| compound | symmetry | system | functional | frequency at which the normalised accumulated lattice thermal conductivity for 100 nm crystallites reaches 50% [cm^-1] | frequency at which the normalised accumulated lattice thermal conductivity for 100 nm crystallites reaches 90% [cm^-1] |
|---|---|---|---|---|---|
| Na3IrO4 | Cmmm | T = 600 K | DFT (r2SCAN) | 132 | 467 |
| ZnInGaTe4 | I-4 | T = 600 K | r2SCAN+rVV10 | 35 | 66 |